Computed values

compound  space group  method  ΔHf [eV per atom]
Au2Cu2Ti  C2/m  r²SCAN  -0.22
C10H4Br4N2  Cc  r2SCAN+rVV10  0.10
AgCrHfSe4  Imma  r²SCAN  -0.99
AsBaK  P6_3/mmc  r2SCAN+rVV10  -1.01
ScAg2Au8  C2/m  r²SCAN  -0.29
GaNiPtSc  P-3m1  r²SCAN  -0.84
CrTi3Te6  R-3  r²SCAN  -0.76
CaF11Pd2  I4/mcm  r²SCAN  -1.90